formula	symmetry	functional	remark	result
Cs₂LaBiS₄	#10	PBEsol	-	orientationally averaged effective hole mass (harmonic average) 0.559 m₀; polycrystalline shear modulus in the Voigt-Reuss-Hill approximation 21.79 GPa; aggregate Young's modulus Y (VRH) 55.48 GPa; ν (Hill average) 0.273; longitudinal sound speed in the polycrystalline material 3.723 km s⁻¹
CaCdF2Cl2	P2/m	OFR2	doubtful	orientationally averaged effective hole mass (harmonic average) 4.395 m₀
PbCdSTe	#8	r²SCAN	-	orientationally averaged effective hole mass (harmonic average) 0.443 m₀
AuAlS2	P42/m	TASK	-	orientationally averaged effective hole mass (harmonic average) 0.810 m₀
BaIn₂S₂Se₂	#66	PBEsol	-	orientationally averaged effective hole mass (harmonic average) 0.631 m₀; polycrystalline shear modulus in the Voigt-Reuss-Hill approximation 16.63 GPa; aggregate Young's modulus Y (VRH) 42.24 GPa; ν (Hill average) 0.270; longitudinal sound speed in the polycrystalline material 3.311 km s⁻¹
Cs₂LiIrO₆	#225	PBEsol	doubtful	orientationally averaged effective hole mass (harmonic average) 6.185 m₀
Hf₂TiS₄Se₂	#8	LDA	doubtful: the gap is so narrow that the bands may be inverted	orientationally averaged effective hole mass (harmonic average) 0.257 m₀
ordered Al₀.₇₅Ga₀.₂₅N	#115	PBEsol	doubtful	orientationally averaged effective hole mass (harmonic average) 0.641 m₀